First-principles data

Li₂CdThTe₄ [No. 10]; hybrid DFT (HSE06); theoretical smallest direct gap 1.476 eV
CuGa₃P₂Se₂ [No. 115]; hybrid DFT (HSE06); theoretical smallest direct gap 1.591 eV
CdZnOS [P4/nmm]; DFT-PBEsol; ρ_calc 5.756 g cm⁻³; mean nearest-neighbor separation 2.289 Å; unit-cell edge length a 3.812 Å; c-axis lattice parameter 8.969 Å; average distance from the Zn site to its 4 nearest neighbors 1.988 Å
Zr₂RuSi₂ [No. 71]; DFT (LDA); density of states N(E) averaged over approximately EF ± 0.2 eV 0.585 states/eV per atom
CdZnTe₂ [No. 8]; hybrid DFT (HSE06); formation enthalpy -0.60 eV/atom
ScZrIn [I4mm]; DFT (r2SCAN); density of states N(E) averaged over approximately EF ± 0.2 eV 0.633 states/eV per atom; average vF 3.851 10⁵ m/s; Voigt–Reuss–Hill shear modulus 40.11 GPa; Young's modulus E in the Hill approximation 103.6 GPa; elastic constant C11 132.8 GPa; elastic constant C12 43.88 GPa
BaCaZn [No. 107]; hybrid DFT (HSE06); theoretical electronic band gap 0.00 eV
SnGe5C2 [Cmm2]; rVV10; formation enthalpy 0.59 eV/atom